{"formula": "SnSi4Ge2C", "sg": "Pm", "case": "+1% biaxial strain in the (001) plane", "xc": "HSE", "remark": "without LO-TO splitting", "highest Γ-point phonon frequency [1/cm]": 756}
{"formula": "MnOsAl", "sg": "P4/nmm", "xc": "r²SCAN", "electronic density of states near the Fermi level (within about 0.2 eV) [states/eV per atom]": 0.826, "GH [GPa]": 146.9, "isotropic Young's modulus in the Voigt–Reuss–Hill (VRH) scheme [GPa]": 370.6, "c11 [GPa]": 416.0, "c12 [GPa]": 176.8, "c13 [GPa]": 205.2}
{"formula": "CaCu2Sn", "sg": "R-3m", "case": "on the lattice of CaPd2Sn", "xc": "GGA-PBEsol", "min. optical phonon freq. at Γ (imag. as negative) [1/cm]": 38.57, "basal-plane ρe-ph at 300 K [μΩ-cm]": 16.65, "300 K lattice-scattering resistivity along c [μΩ-cm]": 65.51, "electron-phonon interaction constant lambda": 0.359, "electron mean free path at 300 K [nm]": 10.11}
{"formula": "AuAsO4", "sg": "C2/c", "xc": "LDA", "volume [Å³/atom]": 14.7}
{"formula": "Mg5VO6", "sg": "C2/m", "xc": "PBEsol+SOC", "net spin moment [μB per atom]": 0.25}
{"formula": "Al2B4As3P3", "sg": "Cm", "xc": "HSE", "theoretical VBM–CBM gap [eV]": 0.66}
{"formula": "K4H3F", "sg": "I4/mmm", "xc": "GGA-PBEsol", "me* [m0]": 0.80}
{"formula": "1T-platinum disulfide", "sg": "P-3m1", "xc": "HSE06+D3(BJ)", "theoretical VBM–CBM gap [eV]": 1.17, "measured": "band gap = 0.95 eV (layer-type structure)"}